Relaxed structures from a DFT study of S on O's site near the interface of amorphous HfO2 on monolayer MoS2

They can include metastable forms and reference structures, such as a clean host or a free molecule. Learned potentials proposed many of the starting structures, and made any amorphous part.

A periodic cell (H8Hf46Mo16O95S33, charge +3, net moment 1 μB), relaxed in r2SCAN+rVV10:
198
Lattice="12.6898 0 0 0 10.9897 0 0 0 19.6023" pbc="T T T"
S 4.387 1.399 1.548
S 7.566 1.401 1.524
S 5.977 4.138 1.526
S 9.174 4.131 1.546
S 1.229 6.887 1.533
S 4.378 6.9 1.544
S 7.568 6.892 1.512
S 10.751 6.878 1.516
S 2.82 9.65 1.545
S 12.329 9.648 1.539
S 9.169 9.67 1.525
S 1.225 1.394 1.564
S 10.757 1.409 1.574
S 2.802 4.13 1.569
S 12.342 4.129 1.553
S 5.971 9.659 1.563
Mo 2.808 0.481 3.114
Mo 5.981 0.492 3.101
Mo 9.148 0.493 3.092
Mo 12.333 0.468 3.114
Mo 1.226 3.219 3.132
Mo 4.403 3.227 3.103
Mo 7.569 3.234 3.079
Mo 10.75 3.239 3.12
Mo 2.813 5.972 3.101
Mo 5.984 5.98 3.07
Mo 9.152 5.979 3.071
Mo 12.334 5.973 3.088
Mo 1.229 8.719 3.08
Mo 4.396 8.725 3.104
Mo 7.566 8.724 3.067
Mo 10.753 8.714 3.064
S 5.997 4.16 4.634
S 9.144 4.164 4.648
S 1.232 6.89 4.644
S 4.415 6.887 4.64
S 7.569 6.901 4.621
S 10.729 6.888 4.618
S 9.156 9.615 4.591
S 12.333 9.605 4.625
S 1.215 1.376 4.667
S 4.402 1.398 4.662
S 7.564 1.412 4.651
S 10.725 1.391 4.664
S 2.832 4.146 4.668
S 12.331 4.166 4.665
S 2.809 9.627 4.655
S 5.997 9.638 4.652
H 9.054 10.118 6.694
H 11.262 7.427 7.006
O 2.508 2.017 7.174
H 9.071 3.399 7.166
O 12.101 2.575 7.292
O 11.933 10.667 7.261
H 6.337 5.408 7.425
O 12.158 7.502 7.362
O 9.196 10.795 7.366
Hf 10.762 1.201 7.567
O 1.623 4.761 7.583
O 6.739 6.287 7.551
O 3.675 6.626 7.581
O 5.368 3.872 7.766
O 4.346 9.787 7.796
O 8.995 2.799 7.928
O 1.94 9.773 7.954
O 5.215 1.078 8.225
Hf 3.635 4.738 8.229
Hf 3.141 0.51 8.279
Hf 1.076 2.849 8.293
O 11.072 4.952 8.374
Hf 0 9.287 8.388
Hf 0.141 5.818 8.541
O 7.608 8.97 8.462
Hf 6.626 2.577 8.63
Hf 3.293 8.214 8.609
Hf 6.022 10.203 8.818
O 1.334 7.502 9.044
Hf 7.234 7.048 9.247
O 7.549 0.664 9.253
O 1.045 1.113 9.263
O 9.138 6.398 9.43
O 10.743 8.828 9.406
Hf 9.146 10.054 9.403
O 10.524 0.707 9.469
O 3.03 3.186 9.53
O 7.512 4.362 9.558
Hf 9.642 4.37 9.623
O 5.325 8.084 9.569
O 0.696 4.256 9.922
O 3.694 5.574 10.117
O 3.186 0.203 10.288
O 12.225 6.534 10.425
O 0.47 9.69 10.351
O 5.993 2.51 10.507
O 11.193 3.166 10.591
O 3.083 8.297 10.751
O 8.473 8.531 10.838
O 5.827 10.572 10.757
Hf 10.245 7.336 10.912
O 8.621 2.633 11.048
Hf 1.191 0.516 11.138
O 6.514 6.207 11.073
Hf 0.928 7.91 11.138
Hf 10.365 1.552 11.348
Hf 4.638 6.958 11.286
O 8.943 10.913 11.332
Hf 7.163 1.046 11.402
Hf 2.902 4.016 11.36
O 10.306 5.323 11.388
Hf 6.845 4.146 11.52
Hf 12.242 4.675 11.6
Hf 4.084 10.189 11.796
O 1.526 5.488 11.974
O 1.792 2.31 12.08
O 11.693 8.24 12.136
O 12.114 0.743 12.248
O 4.861 4.252 12.232
O 2.112 10.249 12.45
O 5.221 8.597 12.491
Hf 8.322 9.293 12.75
O 6.877 2.403 13.043
O 8.213 4.652 12.99
O 9.334 7.39 12.96
O 1.561 7.889 13.023
O 4.53 0.553 13.099
O 3.776 6.544 13.146
O 7.161 10.858 13.159
O 9.876 1.655 13.361
O 12.338 3.608 13.389
O 10.013 9.818 13.58
O 2.755 4.067 13.669
O 12.27 6.181 13.681
Hf 1.813 6.112 14.005
Hf 11.113 7.921 14.027
Hf 1.33 2.634 14.088
Hf 11.261 0.316 14.154
O 6.035 5.964 14.156
Hf 8.549 2.99 14.253
Hf 8.073 6.25 14.315
Hf 5.043 7.76 14.335
O 7.234 8.284 14.335
Hf 1.676 9.46 14.273
Hf 5.938 0.886 14.423
Hf 4.64 4.499 14.362
O 12.329 9.546 14.618
O 1.713 0.493 14.71
O 3.568 9.151 14.969
O 4.844 2.548 15.069
Hf 11.591 4.803 15.15
O 10.007 6.157 15.077
O 12.511 1.796 15.396
O 0.966 4.631 15.363
O 7.606 1.741 15.55
O 10.214 3.261 15.491
O 7.821 4.485 15.469
O 3.471 5.888 15.471
O 1.412 7.7 15.47
O 5.881 10.289 15.686
O 10.447 0.438 15.952
O 9.636 8.754 15.969
O 2.329 2.667 16.102
O 11.93 6.612 16.339
O 5.384 7.792 16.338
O 7.888 6.835 16.412
Hf 7.303 8.851 16.509
O 5.298 4.509 16.582
Hf 1.438 0.892 16.694
Hf 4.23 9.561 16.896
Hf 11.214 2.202 17.003
Hf 4.328 2.589 17.038
O 3.454 0.504 17.096
Hf 10.052 7.065 17.08
O 11.844 4.177 17.162
Hf 1.252 4.046 17.304
Hf 7.212 5.044 17.294
Hf 0.713 7.626 17.281
O 8.134 10.552 17.303
Hf 3.849 6.086 17.429
Hf 7.763 1.565 17.53
Hf 10.17 10.134 17.469
O 12.32 10.805 17.537
O 3.106 8.052 17.686
O 5.813 1.628 17.889
O 1.625 5.969 17.913
O 0.519 2.239 17.951
O 3.27 4.086 18.022
O 11.386 8.402 17.953
O 7.89 3.438 18.138
O 9.853 1.284 18.2
O 5.902 9.271 18.169
S 0.945 10.007 18.244
O 9.137 5.653 18.267
O 8.776 8.399 18.26
O 5.707 6.13 18.484
H 9.494 4.875 18.712
H 6.197 10.005 18.723
H 5.917 6.991 18.874
H 8.523 8.134 19.151

A periodic cell (H8Hf46Mo16O95S33, charge +2), relaxed in r2SCAN+rVV10:
198
Lattice="12.6898 0 0 0 10.9897 0 0 0 19.6023" pbc="T T T"
S 4.483 1.365 1.545
S 7.642 1.363 1.513
S 10.847 1.371 1.532
S 6.067 4.111 1.524
S 9.266 4.096 1.521
S 12.45 4.095 1.523
S 10.853 6.844 1.482
S 1.337 6.863 1.516
S 4.478 6.875 1.541
S 7.658 6.86 1.503
S 9.264 9.634 1.513
S 12.444 9.611 1.505
S 1.334 1.355 1.552
S 2.901 4.099 1.551
S 2.942 9.617 1.552
S 6.065 9.627 1.571
Mo 9.254 5.946 3.048
Mo 10.859 8.681 3.039
Mo 2.906 0.447 3.116
Mo 12.431 0.434 3.083
Mo 6.076 0.461 3.108
Mo 9.242 0.459 3.073
Mo 1.323 3.184 3.112
Mo 4.497 3.197 3.099
Mo 7.664 3.199 3.067
Mo 10.852 3.205 3.088
Mo 2.913 5.941 3.092
Mo 6.082 5.947 3.07
Mo 12.437 5.94 3.062
Mo 1.336 8.689 3.071
Mo 4.498 8.689 3.119
Mo 7.669 8.687 3.065
S 7.666 1.382 4.646
S 10.822 1.358 4.638
S 6.096 4.124 4.633
S 9.251 4.128 4.625
S 12.427 4.133 4.644
S 4.51 6.846 4.648
S 1.326 6.858 4.635
S 7.678 6.861 4.615
S 10.835 6.855 4.595
S 9.268 9.581 4.579
S 12.433 9.577 4.609
S 1.297 1.342 4.656
S 4.493 1.372 4.67
S 2.921 4.116 4.666
S 2.901 9.595 4.669
S 6.103 9.604 4.663
H 9.019 10.115 6.675
H 11.357 7.436 6.938
O 2.466 1.981 7.207
H 9.084 3.393 7.152
O 12.101 2.565 7.312
O 11.955 10.648 7.308
H 6.324 5.417 7.399
O 12.2 7.502 7.406
O 9.195 10.777 7.355
Hf 10.771 1.178 7.532
O 6.704 6.302 7.543
O 3.636 6.655 7.537
O 1.596 4.759 7.632
O 5.343 3.883 7.75
O 4.321 9.765 7.839
O 9.007 2.809 7.927
O 1.936 9.748 8.025
O 5.177 1.073 8.228
Hf 3.62 4.777 8.207
Hf 3.11 0.481 8.312
Hf 1.071 2.836 8.313
O 11.111 4.923 8.424
O 7.583 8.986 8.459
Hf 0.006 9.285 8.469
Hf 6.587 2.579 8.607
Hf 0.142 5.841 8.575
Hf 3.301 8.173 8.678
Hf 5.994 10.211 8.833
O 1.34 7.493 9.128
O 7.516 0.675 9.24
Hf 7.219 7.07 9.227
O 1.024 1.129 9.325
O 10.491 0.714 9.444
O 9.131 6.39 9.423
O 10.726 8.839 9.437
Hf 9.124 10.061 9.394
O 3.048 3.223 9.522
O 7.49 4.363 9.521
Hf 9.619 4.363 9.621
O 5.305 8.066 9.591
O 0.785 4.247 10.055
O 3.59 5.689 10.056
O 3.151 0.19 10.322
O 12.179 6.528 10.44
O 0.481 9.678 10.43
O 5.952 2.54 10.482
O 11.2 3.174 10.594
O 8.454 8.539 10.838
O 5.769 10.619 10.762
Hf 10.215 7.335 10.923
O 3.092 8.3 10.87
O 8.604 2.665 11.025
O 6.553 6.232 11.032
Hf 1.165 0.531 11.206
Hf 0.929 7.864 11.227
Hf 10.333 1.555 11.308
Hf 2.713 4.09 11.296
O 8.892 10.931 11.313
Hf 7.115 1.065 11.398
O 10.268 5.311 11.412
Hf 4.654 6.873 11.36
Hf 6.795 4.18 11.464
Hf 12.194 4.677 11.636
Hf 4.033 10.133 11.791
O 1.449 5.682 11.988
O 1.773 2.325 12.138
O 4.802 4.534 12.088
O 11.678 8.219 12.154
O 12.048 0.756 12.251
O 5.341 8.617 12.426
O 2.1 10.34 12.559
Hf 8.271 9.327 12.742
O 6.785 2.434 12.977
O 8.158 4.678 12.968
O 9.333 7.386 12.962
O 1.506 8.002 13.129
O 4.459 0.481 13.155
O 3.776 6.693 13.246
O 7.118 10.907 13.175
O 9.8 1.679 13.299
O 12.385 3.681 13.421
O 9.976 9.841 13.544
O 2.7 4.172 13.582
O 12.282 6.276 13.879
O 6.079 6.126 14.046
Hf 11.07 8.007 14.032
Hf 8.462 2.993 14.136
Hf 1.76 6.201 14.062
Hf 11.194 0.396 14.16
Hf 1.387 2.653 14.207
Hf 4.573 4.756 14.243
Hf 8.117 6.239 14.333
Hf 5.173 7.98 14.336
O 7.377 8.266 14.378
Hf 1.655 9.586 14.398
Hf 5.802 0.889 14.475
O 12.251 9.658 14.68
O 1.699 0.55 14.912
O 4.86 2.784 14.858
O 3.567 9.193 15.007
Hf 11.659 4.8 15.233
O 10.074 6.232 15.167
O 10.171 3.395 15.266
O 12.388 1.793 15.408
O 1.013 4.581 15.411
O 7.537 1.702 15.453
O 7.809 4.443 15.47
O 3.312 5.923 15.486
O 5.959 9.986 15.462
O 1.281 7.793 15.571
O 10.095 0.489 15.831
O 9.688 8.687 15.958
O 2.412 2.609 16.162
O 5.299 4.808 16.31
O 5.392 7.737 16.363
O 7.884 6.774 16.468
Hf 7.38 8.772 16.525
Hf 4.49 2.884 16.847
O 11.967 6.334 16.77
O 5.197 0.926 16.86
Hf 10.756 2.265 16.885
Hf 4.345 9.598 16.892
Hf 1 0.97 16.965
Hf 10.101 6.988 17.149
O 11.947 3.842 17.172
Hf 7.137 4.933 17.271
Hf 7.396 1.404 17.367
Hf 1.403 4.052 17.399
Hf 3.92 6.206 17.376
Hf 0.786 7.638 17.412
Hf 10.256 10.103 17.353
O 8.19 10.538 17.439
O 3.184 8.085 17.648
O 2.712 10.708 17.612
O 11.668 0.591 17.736
O 11.524 8.537 17.839
O 9.05 2.312 17.899
O 6.369 3.109 17.882
O 3.445 4.208 17.971
O 1.744 5.991 17.995
O 9.133 5.33 18.108
O 6.008 9.205 18.156
O 1.126 2.328 18.334
O 8.905 8.336 18.29
S 1.355 10.001 18.397
O 5.796 6.069 18.477
H 9.561 4.685 18.689
H 6.06 6.901 18.893
H 6.293 9.733 18.914
H 8.663 8.288 19.221

A periodic cell (H8Hf46Mo16O95S33, charge +2), relaxed in r2SCAN+rVV10:
198
Lattice="12.6898 0 0 0 10.9897 0 0 0 19.6023" pbc="T T T"
S 4.326 1.192 1.533
S 7.51 1.198 1.518
S 2.735 3.931 1.544
S 5.914 3.94 1.512
S 9.117 3.944 1.533
S 12.281 3.941 1.535
S 1.161 6.704 1.52
S 4.317 6.7 1.528
S 7.509 6.683 1.533
S 10.684 6.695 1.519
S 2.756 9.451 1.534
S 9.096 9.457 1.549
S 1.161 1.199 1.556
S 10.697 1.198 1.571
S 5.919 9.437 1.561
S 12.262 9.449 1.552
Mo 2.748 0.283 3.105
Mo 5.92 0.284 3.093
Mo 9.084 0.291 3.103
Mo 12.277 0.274 3.119
Mo 1.165 3.027 3.117
Mo 4.339 3.026 3.087
Mo 7.509 3.035 3.069
Mo 10.694 3.046 3.106
Mo 2.749 5.776 3.081
Mo 5.921 5.773 3.07
Mo 9.095 5.779 3.082
Mo 12.274 5.784 3.079
Mo 1.169 8.525 3.085
Mo 4.334 8.524 3.098
Mo 7.5 8.514 3.091
Mo 10.689 8.519 3.083
S 7.493 1.215 4.648
S 5.93 3.949 4.627
S 9.086 3.957 4.643
S 1.175 6.692 4.64
S 4.343 6.682 4.631
S 7.503 6.685 4.634
S 10.678 6.688 4.634
S 9.089 9.418 4.621
S 12.278 9.416 4.64
S 1.163 1.189 4.669
S 4.341 1.199 4.654
S 10.671 1.21 4.663
S 2.772 3.955 4.652
S 12.276 3.978 4.651
S 2.75 9.431 4.656
S 5.923 9.438 4.661
H 9.025 10.14 6.671
H 11.34 7.475 6.901
H 9.046 3.417 7.137
O 2.531 2.067 7.183
O 12.104 2.606 7.311
O 11.977 10.71 7.269
H 6.335 5.453 7.422
O 12.19 7.546 7.356
O 9.221 10.795 7.354
Hf 10.773 1.218 7.516
O 1.646 4.798 7.58
O 6.72 6.333 7.582
O 3.7 6.671 7.602
O 5.39 3.922 7.786
O 4.373 9.842 7.795
O 8.982 2.85 7.928
O 1.966 9.821 7.967
O 5.24 1.133 8.243
Hf 3.654 4.784 8.228
Hf 3.167 0.561 8.274
Hf 1.091 2.887 8.277
O 11.099 4.984 8.369
Hf 0.028 9.326 8.386
Hf 0.16 5.862 8.511
O 7.62 9.016 8.456
Hf 6.65 2.63 8.635
Hf 3.319 8.27 8.604
Hf 6.045 10.255 8.819
O 1.361 7.536 9.033
O 7.577 0.709 9.255
O 1.079 1.16 9.263
Hf 7.248 7.102 9.251
O 10.528 0.755 9.439
O 9.155 6.435 9.408
O 10.765 8.873 9.404
Hf 9.165 10.098 9.389
O 3.066 3.237 9.542
O 7.529 4.417 9.576
Hf 9.655 4.402 9.602
O 5.348 8.147 9.575
O 0.742 4.295 9.918
O 3.71 5.63 10.123
O 3.22 0.256 10.287
O 12.237 6.566 10.396
O 0.508 9.725 10.357
O 6.03 2.562 10.523
O 11.226 3.199 10.562
O 3.102 8.349 10.74
O 8.485 8.579 10.824
O 5.871 10.62 10.765
Hf 10.253 7.373 10.878
O 8.658 2.682 11.031
Hf 1.22 0.562 11.129
O 6.53 6.262 11.081
Hf 0.966 7.92 11.117
Hf 10.391 1.59 11.322
Hf 2.91 4.085 11.347
Hf 4.658 7.022 11.283
O 8.976 10.956 11.333
Hf 7.2 1.103 11.403
O 10.329 5.358 11.37
Hf 6.872 4.205 11.538
Hf 12.26 4.7 11.557
Hf 4.126 10.259 11.804
O 1.519 5.588 11.959
O 1.809 2.369 12.076
O 11.721 8.274 12.09
O 12.134 0.798 12.243
O 4.876 4.288 12.235
O 2.161 10.331 12.45
O 5.232 8.653 12.491
Hf 8.321 9.337 12.747
O 9.359 7.446 12.922
O 8.258 4.721 13.005
O 1.601 7.962 13.004
O 4.594 0.63 13.09
O 6.94 2.475 13.055
O 3.816 6.586 13.139
O 7.203 10.928 13.168
O 9.918 1.752 13.347
O 12.414 3.769 13.39
O 10.002 9.878 13.623
O 2.743 4.158 13.68
O 12.342 6.362 13.847
Hf 1.841 6.177 14
Hf 11.137 8.042 13.96
Hf 1.321 2.719 14.065
Hf 11.271 0.401 14.157
O 6.081 6.011 14.153
Hf 1.705 9.534 14.243
Hf 8.602 3.082 14.262
Hf 8.124 6.346 14.34
Hf 5.092 7.808 14.342
O 7.231 8.332 14.293
Hf 5.991 0.971 14.427
Hf 4.658 4.58 14.352
O 12.346 9.625 14.592
O 1.716 0.553 14.693
O 3.599 9.219 14.915
O 4.856 2.618 15.04
O 10.081 6.483 15.154
Hf 11.61 5.096 15.34
O 12.511 1.866 15.356
O 10.309 3.496 15.442
O 7.899 4.568 15.489
O 0.988 4.811 15.459
O 3.525 5.989 15.466
O 1.448 7.758 15.455
O 7.65 1.828 15.592
O 5.902 10.407 15.717
O 10.383 0.649 15.901
O 2.305 2.734 16.081
O 9.381 9.034 16.163
O 7.88 6.924 16.363
O 5.388 7.89 16.365
O 5.331 4.582 16.552
Hf 1.4 0.938 16.668
Hf 7.243 8.948 16.657
O 11.889 6.867 16.75
Hf 11.225 2.379 16.943
Hf 4.188 9.667 16.865
Hf 4.323 2.632 17.002
O 3.403 0.579 17.079
O 11.912 4.3 17.24
Hf 1.309 4.087 17.34
Hf 7.253 5.137 17.309
Hf 9.906 7.356 17.275
Hf 0.967 7.656 17.296
Hf 3.937 6.116 17.434
O 12.296 10.811 17.372
Hf 10.07 10.446 17.512
Hf 7.712 1.686 17.59
O 3.111 8.108 17.649
O 8.053 10.64 17.711
O 5.757 1.656 17.878
O 0.497 2.275 17.919
O 1.787 5.991 17.947
O 3.333 4.105 18.011
O 9.84 1.553 18.149
O 9.254 5.585 18.091
O 5.714 9.531 18.208
S 0.842 10.039 18.233
O 7.731 3.522 18.253
O 8.073 8.062 18.398
O 10.746 8.783 18.373
O 5.761 6.183 18.482
H 9.628 4.917 18.674
H 5.982 10.343 18.658
H 6.079 6.998 18.9
H 8.198 8.646 19.158

A periodic cell (H8Hf46Mo16O95S33, charge +1, net moment 1 μB), relaxed in r2SCAN+rVV10:
198
Lattice="12.6898 0 0 0 10.9897 0 0 0 19.6023" pbc="T T T"
S 1.227 1.474 1.547
S 4.389 1.479 1.523
S 7.575 1.473 1.506
S 2.803 4.205 1.546
S 5.987 4.202 1.511
S 9.19 4.195 1.544
S 12.347 4.199 1.541
S 10.758 6.944 1.501
S 1.23 6.966 1.502
S 4.381 6.98 1.512
S 7.581 6.961 1.492
S 2.828 9.733 1.51
S 5.98 9.745 1.537
S 9.181 9.743 1.504
S 12.329 9.73 1.518
S 10.768 1.484 1.575
Mo 5.985 6.052 3.043
Mo 1.24 8.798 3.049
Mo 7.568 8.796 3.039
Mo 10.763 8.781 3.043
Mo 12.346 0.538 3.103
Mo 2.814 0.56 3.087
Mo 5.985 0.571 3.077
Mo 9.147 0.563 3.08
Mo 1.234 3.296 3.115
Mo 4.405 3.304 3.08
Mo 7.575 3.303 3.067
Mo 10.762 3.314 3.121
Mo 9.162 6.045 3.059
Mo 12.344 6.047 3.069
Mo 2.82 6.051 3.069
Mo 4.401 8.805 3.069
S 1.227 1.451 4.648
S 4.406 1.475 4.639
S 7.562 1.482 4.636
S 2.843 4.232 4.649
S 5.997 4.238 4.611
S 9.147 4.234 4.641
S 1.247 6.972 4.616
S 4.418 6.969 4.607
S 7.568 6.974 4.593
S 10.741 6.961 4.601
S 2.818 9.705 4.626
S 5.999 9.714 4.623
S 9.161 9.677 4.565
S 12.35 9.669 4.602
S 10.728 1.453 4.665
S 12.349 4.246 4.658
H 9.016 10.12 6.656
H 11.407 7.412 6.822
H 9.027 3.384 7.149
O 2.513 2.01 7.219
O 11.946 10.668 7.307
O 12.087 2.571 7.353
H 6.33 5.401 7.391
O 12.201 7.485 7.373
O 9.197 10.749 7.37
Hf 10.747 1.189 7.515
O 1.611 4.74 7.62
O 6.717 6.273 7.579
O 3.674 6.603 7.601
O 5.364 3.848 7.779
O 4.342 9.756 7.824
O 8.966 2.805 7.931
O 1.94 9.742 7.99
O 5.208 1.056 8.244
Hf 3.629 4.715 8.217
Hf 3.136 0.482 8.287
Hf 1.075 2.827 8.319
O 11.079 4.929 8.412
Hf 0 9.269 8.401
Hf 0.139 5.807 8.549
O 7.597 8.947 8.481
Hf 6.621 2.561 8.627
Hf 3.294 8.181 8.636
Hf 6.018 10.186 8.825
O 1.339 7.469 9.086
O 7.541 0.645 9.255
O 1.056 1.09 9.289
Hf 7.224 7.028 9.261
O 10.485 0.717 9.442
O 9.132 6.376 9.442
O 10.743 8.815 9.428
Hf 9.145 10.039 9.391
O 3.043 3.175 9.549
Hf 9.628 4.35 9.632
O 7.497 4.352 9.574
O 5.316 8.052 9.598
O 0.731 4.235 9.98
O 3.671 5.573 10.114
O 3.191 0.176 10.3
O 12.207 6.515 10.433
O 0.47 9.664 10.374
O 5.99 2.491 10.513
O 11.192 3.158 10.604
O 3.083 8.273 10.788
O 8.468 8.513 10.85
O 5.831 10.548 10.769
Hf 10.235 7.322 10.925
O 8.619 2.617 11.041
O 6.517 6.193 11.095
Hf 1.196 0.49 11.156
Hf 0.919 7.878 11.164
Hf 10.361 1.531 11.328
Hf 2.85 4.022 11.347
Hf 4.633 6.913 11.313
O 8.935 10.894 11.329
Hf 7.161 1.031 11.402
O 10.291 5.307 11.406
Hf 6.828 4.128 11.529
Hf 12.225 4.667 11.616
Hf 4.083 10.15 11.798
O 1.5 5.52 11.994
O 1.787 2.292 12.094
O 12.104 0.727 12.237
O 4.84 4.277 12.223
O 11.68 8.211 12.155
O 5.237 8.571 12.499
O 2.118 10.231 12.47
Hf 8.306 9.277 12.755
O 6.866 2.389 13.042
O 8.201 4.633 12.997
O 9.319 7.374 12.978
O 4.529 0.513 13.107
O 1.549 7.884 13.05
O 3.762 6.545 13.18
O 7.162 10.851 13.169
O 9.866 1.645 13.347
O 12.335 3.604 13.399
O 10.001 9.809 13.569
O 2.736 4.07 13.667
O 12.26 6.179 13.728
Hf 1.792 6.108 14.035
Hf 11.248 0.309 14.147
Hf 1.327 2.625 14.099
Hf 11.085 7.917 14.058
O 6.026 5.959 14.162
Hf 8.538 2.968 14.262
Hf 8.068 6.231 14.329
Hf 1.664 9.449 14.294
Hf 5.927 0.864 14.433
Hf 4.621 4.502 14.37
Hf 5.038 7.76 14.351
O 7.232 8.271 14.356
O 12.316 9.545 14.606
O 1.709 0.487 14.703
O 4.825 2.533 15.05
O 3.549 9.123 14.989
O 10.006 6.134 15.096
Hf 11.582 4.779 15.178
O 12.502 1.781 15.39
O 0.958 4.609 15.382
O 10.205 3.234 15.495
O 7.816 4.469 15.466
O 3.448 5.867 15.494
O 1.374 7.688 15.494
O 7.592 1.724 15.556
O 5.849 10.25 15.672
O 10.439 0.419 15.938
O 9.707 8.703 15.941
O 2.321 2.652 16.101
O 11.933 6.547 16.408
O 7.888 6.814 16.42
O 5.365 7.763 16.355
Hf 7.276 8.817 16.532
O 5.295 4.492 16.556
Hf 1.431 0.872 16.691
Hf 4.21 9.542 16.921
Hf 11.207 2.163 17.013
Hf 4.323 2.576 17.028
O 3.449 0.489 17.086
Hf 10.061 7.04 17.107
O 11.837 4.129 17.174
O 8.143 10.523 17.217
Hf 1.248 4.019 17.324
Hf 7.219 5.012 17.304
Hf 0.714 7.601 17.324
Hf 7.754 1.52 17.546
Hf 3.844 6.066 17.453
Hf 10.176 10.106 17.464
O 12.313 10.783 17.502
O 3.082 8.03 17.691
O 5.804 1.607 17.864
O 0.515 2.204 17.948
O 1.639 5.936 17.924
O 3.272 4.057 18.012
O 11.393 8.384 17.964
O 7.917 3.397 18.098
O 9.845 1.224 18.191
O 8.783 8.408 18.243
O 5.887 9.263 18.16
S 0.945 9.994 18.225
O 9.114 5.636 18.273
O 5.704 6.035 18.479
H 9.45 4.929 18.84
H 6.139 9.898 18.845
H 5.905 6.699 19.153
H 8.548 8.185 19.153
